Crystal  Space group  Case  Theory  Remark  Result
an O vacancy near the interface of amorphous HfO2 on monolayer MoS2  -  6.1 Å into the amorphous HfO2 from interface 2, at a site bonded to 3 Hf  HSE06+D3(BJ)  one site in one model; one charge is only metastable; this method missed its lab check  defect level (+1/0) above the valence band edge of monolayer MoS$_{2}$ 3.07 eV; (+1/0) charge transition level relative to the monolayer MoS$_{2}$ CBM, measured downward -0.95 eV; thermodynamic transition level ε(+1/0) relative to the valence band maximum of amorphous HfO$_{2}$ 3.94 eV; trap level (+1/0) below E$_{C}$ of a-HfO$_{2}$ 1.61 eV
otherwise H-covered Si(111)  -  band of the Ge-Cl stretch of Cl bonded to Ge (one mode per cell) at the reacting site before the step Cl* + H* → HCl(g) (at two neighbouring top atoms (Ge-Cl and Ge-H)), 1.2 nm² cell  r²SCAN+rVV10  -  wave number (harmonic) 373 cm-1; harmonic wavenumber after deuteration (H → D) 373 cm-1
beta-Si$_{3}$N$_{4}$  -  defect pair of a Si-on-N antisite and Mg at the Si position, charge +1, on the N site with 3 Si at 1.73 Å, atom: Mg with 4 N at 2.05 to 2.52 Å and 2 Si at 2.50 to 2.51 Å, part of the defect  HSE06 ΔSCF on r²SCAN geometries  such values missed their lab check, which had only other elements; the frozen core may make Mg's shifts 10 to 20% too large  Mg 2p core-level binding energy shift relative to substitutional Mg on the Si site in charge state -2 3.83 eV
α-cristobalite SiO$_{2}$(101) surface with 4.9 single silanol groups per nm²  -  O atom (in CH5O3Si; bonded to H and O; accepting an H bond from O, donating an H bond to O) of the adsorbed product of the step O-SiH2Me* + O3 → O-SiHMe(OOOH)* (earlier: SiH3Me binds at O-H and loses H as H2), adsorbate coverage of 0.61 per nm²  r²SCAN ΔSCF on r²SCAN+rVV10 geometries  its lab check passed, but had no case like this; the product may have lower forms; less sure, as electrons probably drifted into a level that the hole pulls down  O 1s core-level binding energy (CLBE, from the surface's pre-adsorption vacuum level, aligned to one measured peak) 539.44 eV; XPS chemical shift of O 1s from the substrate component 1.47 eV; final-state contribution to the O 1s core-level shift relative to the substrate peak -0.08 eV
amorphous gallium-zinc oxide (1:1 Ga:Zn)  -  O atom (bonded to 1 Ga and 2 Zn; 3.62 Å from the defect) at an O vacancy holding one H (charge +1; as H on metal; the missing O was bonded to 3 Ga; nearest metals Ga at 1.9 Å, Ga at 2.4 Å, Ga at 2.8 Å, Zn at 2.9 Å and Zn at 3.4 Å)  r²SCAN  such values missed their lab check; a learned potential made the glass  oxygen-17 quadrupolar coupling C_Q -4.31 MHz; electric field gradient asymmetry parameter 0.48
initially bare tetragonal SrTiO3(001), SrO-ended, after replacing 9.9 O per nm² by 2 F each  -  1.21 nm² cell  r²SCAN+rVV10  a rebuilt layer, which a real surface needn't reach; from a provisional projection  mean ICOHP for F-Sr pairs where the added F binds to 3 Sr -0.90 eV; average F–Sr ICOBI of added F atoms coordinated to 3 Sr 0.10
Cu(111) (clean surface)  -  Cl atom (bonded to P; one of 3 alike) of intact adsorbed POCl3, adsorbate coverage of 1.14 per nm²  r²SCAN+rVV10  at best metastable, as a reacted form is lower  Cl-P bond distance 1.99 angstrom; Δz above the uppermost heavy atom of the adsorbate-free surface 3.3 angstrom
amorphous In-Ga oxide (In:Ga = 1:5)  -  O atom (bonded to 3 Ga; 2.37 Å from the defect) at an O vacancy (charge +2; the missing O was bonded to 3 Ga; nearest metals Ga at 1.8 Å, Ga at 2.0 Å, Ga at 2.3 Å, Ga at 2.5 Å and Ga at 3.2 Å)  LAK on r²SCAN geometries  such values missed their lab check; a learned potential made the glass; includes a lasting rearrangement of the glass  oxygen-17 quadrupolar coupling C_Q 4.47 MHz
HfO$_{2}$  Pca2$_{1}$  polar orthorhombic structure with a > c > b, (110) plane sheared in the [001] direction, all other stresses relaxed to zero  HSE06 on r²SCAN geometries  on a coarse k-mesh that may miss the band edges  band gap at the r2SCAN maximum stress 5.99 eV
O/Ru(0001) at θ = 1/4 ML, hcp hollow sites, (2×2)  -  band of the symmetric C-H stretch of CH3 bonded to O (one mode per cell) at the reacting site after the step MeOH → OMe* + H* (MeOH dissociates at a bond to H), supercell cross-section 1.0 nm²  r²SCAN+rVV10  not checked against measurements; the product may have lower forms  IR band intensity per simulation cell (electric field along the surface normal) 18 km/mol
Ga vacancy near the Al$_{2}$O$_{3}$/Ga-terminated GaAs(001) interface  -  site 6.1 Å inside GaAs from interface 1, where the upper (001) face of GaAs, terminated by cations, meets Al$_{2}$O$_{3}$, with 4 As nearest neighbours  TASK  one site in one model; not converged with the cell's size; the same calculation in HSE06 missed its lab check  (-2/-3) charge transition level above the VBM of GaAs 0.66 eV
CdCl$_{2}$ (top)/HfSe$_{2}$ (bottom) bilayer with antiparallel alignment and AbC AcB stacking  -  stacking listed bottom to top, anions in uppercase, layers strained to a common in-plane lattice constant  HSE06 on r²SCAN+rVV10 geometries  not checked against measurements  computed band gap E$_{g}$ 1.4 eV
gas-phase abstraction Cu(iPr-amd) + Cl → Cu(CH$_{3}$CH(CH$_{3}$)NC(CH$_{2}$)NCH(CH$_{3}$)CH$_{3}$) + HCl  -  iPr-amd: N,N'-diisopropylacetamidinate  ωB97M-V//ωB97X-D3(BJ)  this method missed its lab check on transition metals' reaction enthalpies  reaction enthalpy ΔH$_{r}$ (298 K) -26.8 kJ mol⁻¹; Gibbs free energy of the products relative to the reactants at 100 °C and 1 bar -35.2 kJ mol⁻¹; Gibbs free energy of the products relative to the reactants at 200 °C and 1 bar -37.7 kJ mol⁻¹; Gibbs free energy of the products relative to the reactants at 300 °C and 1 bar -40.3 kJ mol⁻¹; Gibbs free energy of the products relative to the reactants at 400 °C and 1 bar -43.0 kJ mol⁻¹
H–Ge(111) (one Ge–H bond per surface Ge)  -  band of the bend of GeH bonded to three Ge (8 modes per cell) at the reacting site after the step Ge-H* + MoO2Cl2 → Ge-MoO2Cl* + HCl, supercell cross-section 1.2 nm²  r²SCAN+rVV10  not checked against measurements; the product may have lower forms  IR band intensity per simulation cell (electric field along the surface normal) 0.3 km/mol
wurtzite ZnO  -  Re at the Zn position, M$_{tot}$ = 2 μ_B at q = +3, M$_{tot}$ = 3 μ_B at q = +2  DD-r²SCAN + one-dimensional multiphonon theory with HSE06 coupling  the repulsion is overstated; such values missed their lab check badly, and real capture can be far faster  hole-capture cross section of the +2 charge state at 300 K, direct multiphonon process 3.6e-23 cm²
Ta$_{2}$C  P$\bar{3}$m1  Cl interstitial migration, in its equilibrium configuration Cl kicks out a host C atom and occupies its site  PBEsol on rescaled r²SCAN geometries  not checked against measurements; the lowest interstitial has a host atom off its site, which may take a high barrier to reach; in the undisturbed crystal it would dissolve less, bind to vacancies more strongly and perhaps move faster; one hop wasn't confirmed by a DFT saddle, so a barrier may be higher; reaching this path from the most stable site may cost more  energy barrier to diffusion parallel to the (001) plane uncorrected for zero-point vibrations 2.67 eV; energy barrier to diffusion parallel to the (001) plane with zero-point vibrational energy from r2SCAN 2.67 eV
the gas-phase oxidative addition MoCl4 + GeH4 → MoH(GeH3)Cl4  -  -  PBE0-D3(BJ)//ωB97X-D3(BJ)  the same calculation in ωB97M-V missed its lab check on transition metals' reaction enthalpies  reaction enthalpy ΔH$_{r}$ (298 K) 113.5 kJ mol⁻¹
rock salt MgO  -  Mn at the Mg position, charge +1, spin 2, about D4h symmetry, nucleus: Mg with 6 O at 2.07 to 2.11 Å, 4.24 Å from the atom with the most spin, mean of 2 alike  DD-PBE0 on HSE06 geometries  the isotropic part lacks core polarization  isotropic part of the ²⁵Mg hyperfine tensor -0.51 MHz; anisotropic ²⁵Mg hyperfine coupling constant b (A∥ = a + 2b) -0.11 MHz
argutite (GeO$_{2}$)  -  Ag at the Ge position, charge -1, spin 1, about D2h symmetry, nucleus: Ge with 6 O at 1.84 to 1.92 Å, 3.44 Å from the atom with the most spin, mean of 4 alike  PBEsol on HSE06 geometries  the isotropic part lacks core polarization  isotropic hyperfine coupling A$_{iso}$ of the ⁷³Ge nucleus -0.69 MHz; b(⁷³Ge) (hyperfine tensor with A∥ = a + 2b) -0.14 MHz
V_O near the a-La$_{2}$O$_{3}$/a-SiO$_{2}$ interface  -  0.1 Å from interface 2 in a-SiO$_{2}$, coordinated by 2 La and 1 Si  r²SCAN  one site in one model; a nearby site is lower; a lower state of another sort isn't counted; includes a wider rearrangement of the stack; not converged with the cell's size; the same calculation in HSE06 missed its lab check  thermodynamic transition level ε(+2/0) relative to the valence band maximum of amorphous La$_{2}$O$_{3}$ 2.42 eV
elementary reaction AlH2(Cp)* → AlH$_{2}$* + (Cp)* at the Al/Ru-terminated (110) face of RuAl  -  -  harmonic transition-state theory on rev-vdW-DF2  this method missed its lab check on barriers; only an estimate, as no saddle converged; further bonds break past the saddle  log10 k$_{b}$ (s⁻¹ per site, unit coverages) at 300 °C 8.8; log10 of the reactive sticking probability at 300 °C 0.0
first intermediate in the aqueous cleavage of the Si-O bond of Si(C6H5)(OH)2-OSiH3 (a cluster model of a low-k film or a silane's monolayer) by HF  -  3 further explicit waters, etchant at 1 mol/L, associative path; at this point: adduct  B3LYP-D4/C-PCM  -  interatomic distance r(Si-O) for the bond to the departing group 1.805 angstrom; Si–F bond distance (new bond) 1.758 angstrom; angle between the newly formed bond and the leaving-group bond 176 deg
Pd(111) (clean surface)  -  surface Pd atom (bonded to H and 9 Pd, and to Si of the adsorbate; 0.1 Å above the adsorbate-free surface's top heavy atom) beside reacted SiH4 (split into SiH (on Pd) and 3 × H (on Pd)), adsorbate coverage of 0.95 per nm²  PBEsol ΔSCF on r²SCAN+rVV10 geometries  its lab check passed, but had no case like this; other products may be lower  Pd 3d5/2 core-level binding energy relative to E$_{F}$ (calibrated against one experimental peak) 335.95 eV; XPS chemical shift of Pd 3d5/2 from the substrate component 0.86 eV
gaseous CoCp(vtms)  -  name: (cyclopentadienyl)(vinyltrimethylsilane)cobalt  ωB97M-V//ωB97X-D3(BJ)  spin-contaminated  energy of the optimised anion relative to the vertically formed anion -0.33 eV